Na$_3$LuCl$_6$ in R$\bar{3}$, neutral lutetium on the sodium site ($\mathrm{Lu_{Na}}$) (site 1 of 2), supercell size: 30 atoms, reference: pure elements; optPBE-vdW (remark: doubtful: it includes the strain energy of another functional's geometry); E$_f$: 3.69 eV
ordered Si$_{0.5}$Ge$_{0.25}$Sn$_{0.25}$ in P1, neutral germanium on the silicon site ($\mathrm{Ge_{Si}}$) (next to 3 Ge and 1 Sn), supercell size: 32 atoms, reference: pure elements; DFT-HSE06 (remark: doubtful: it includes the strain energy of another functional's geometry); E$_f$: -0.12 eV
LaSc$_3$O$_6$ in R3, neutral scandium vacancy ($\mathrm{V_{Sc}}$) (site 1 of 3), supercell size: 40 atoms, reference: pure elements; MACE-MPA-0 (machine-learned potential); E$_f$: 11.26 eV
TiTaMo$_2$ in P4/mmm, neutral molybdenum on the tantalum site ($\mathrm{Mo_{Ta}}$), supercell size: 32 atoms, reference: pure elements; DFT-r2SCAN; E$_f$: -0.05 eV
CuMn$_2$Ge$_2$ in Pmma, neutral copper self-interstitial ($\mathrm{Cu_{i}}$), supercell size: 30 atoms, reference: pure elements; MACE-MPA-0 (machine-learned potential); E$_f$: 0.38 eV
NaCd$_2$InS$_4$ in I$\bar{4}$2m, neutral indium on the sodium site ($\mathrm{In_{Na}}$), supercell size: 32 atoms, reference: pure elements; r2SCAN+D3(BJ); E$_f$: 2.76 eV
NbRu$_3$Si$_2$ in P4/mmm, neutral ruthenium on the silicon site ($\mathrm{Ru_{Si}}$), supercell size: 24 atoms, reference: pure elements; DFT-HSE06 (remark: doubtful: it includes the strain energy of another functional's geometry); E$_f$: 2.86 eV
ordered Ba$_{0.5}$Sr$_{0.5}$PdGa in P$\bar{3}$m1, neutral gallium vacancy ($\mathrm{V_{Ga}}$), supercell size: 24 atoms, reference: pure elements; vdW-DF-C09 (remark: doubtful: it includes the strain energy of another functional's geometry); E$_f$: 1.41 eV
CoCu$_5$Al$_4$ in C2/m, neutral copper vacancy ($\mathrm{V_{Cu}}$) (next to 6 Al and 4 Cu), supercell size: 30 atoms, reference: pure elements; MACE-MPA-0 (machine-learned potential); E$_f$: 0.86 eV
BaMnO$_3$ (barium manganite) in R3m, neutral manganese vacancy ($\mathrm{V_{Mn}}$) (site 3 of 3), supercell size: 30 atoms, reference: pure elements; r2SCAN+rVV10; E$_f$: 8.55 eV
AgS$_2$ in P2/c, neutral sulfur vacancy ($\mathrm{V_{S}}$) (site 1 of 2), 24-site supercell, μ_Ag at the Ag-rich limit; DFT (LDA) (remark: doubtful: it includes the strain energy of another functional's geometry); E$_f$: 1.68 eV
Ni$_8$CuSn$_2$Sb in Cm, neutral antimony on the copper site ($\mathrm{Sb_{Cu}}$), supercell size: 48 atoms, reference: pure elements; r2SCAN+SOC (remark: doubtful: it includes the strain energy of another functional's geometry); E$_f$: 1.54 eV